Computed values

Tricarbonyl(trimethylenemethane)ruthenium adsorbed on a full inhibitor layer of butyltrihydroxysilane (bound by Si(nBu)(OH)3 + H* → SiC4H11O2* + H2O; 2.8 per nm²), less one molecule per cell, on amorphous SiO2 surface bearing 4.1 OH groups per nm² (surface cell area 1.45 nm²) was studied in HSE06-D3(BJ)//r2SCAN+rVV10 (remark: not checked against measurements; one patch of a glass that a learned potential made; the slab has a lower form), where its adsorption energy of the intact molecule, negative when bound equals -0.66 eV.